First-principles data

crystal	case	theory	remark	BE(Hf 4f7/2) relative to E_vac of the surface prior to adsorption (single-line experimental calibration) [eV]
bare, unpassivated (-111) surface of the monoclinic polymorph of HfO2	surface Hf atom (bonded to 6 O, and to N of the adsorbate; 0.9 Å below the adsorbate-free surface's top heavy atom; one of 3 alike) beside the adsorbed product of the step HfCp(NMe2)3 → Hf(C5H5)(NMe2)2* + NMe2*, surface coverage 0.76 nm⁻²	r2SCAN ΔSCF on r2SCAN+rVV10 geometries	its lab check passed, but had no case like this; its calibration, in a metal, may not carry over; the product may have lower forms; less sure for a transition metal in a compound	21.47
β-Si3N4(0001) with 6.0 NH2 and 6.0 NH per nm²	Hf atom (in C3H9HfO3; bonded to 3 O, and to 4 N of the surface) of the adsorbed product of the step N-H* + Hf(OMe)4 → N-Hf(OMe)3* + MeOH, coverage 0.67 per nm²	HSE06 ΔSCF on r2SCAN+rVV10 geometries	its lab check passed, but had no case like this; its calibration, in a metal, may not carry over; the product may have lower forms; less sure for a transition metal in a compound	19.52